Calculated properties

PET-OMat-S (machine-learned potential) gives CrRu$_{2}$Pt$_{3}$ intermetallic in Amm2 a Hill-averaged shear modulus G$_{H}$ of 100.6 GPa, a Hill Young's modulus E$_{H}$ of 265.9 GPa, a maximum zone-centre vibrational frequency of the computational cell of 211.2 cm⁻¹, a formation energy referenced to the P$\bar{6}$2m phases of CrRu$_{5}$ and CrPt$_{5}$ of -2.580 meV/atom, a Hill-averaged Poisson ratio of 0.322 and a longitudinal acoustic velocity (polycrystalline average) of 4.853 km/s.

MACE-MPA-0 (machine-learned potential) gives SnSi2GeSe8 in C2 a Hill-averaged shear modulus G$_{H}$ of 11.09 GPa, a Hill Young's modulus E$_{H}$ of 27.53 GPa, a maximum zone-centre vibrational frequency of the computational cell of 391.5 cm⁻¹, a formation energy referenced to the C2 phases of SnGe$_{3}$Se$_{8}$ and SnSi$_{3}$Se$_{8}$ of -5.949 meV/atom, a Hill-averaged Poisson ratio of 0.241 and a longitudinal acoustic velocity (polycrystalline average) of 2.799 km/s.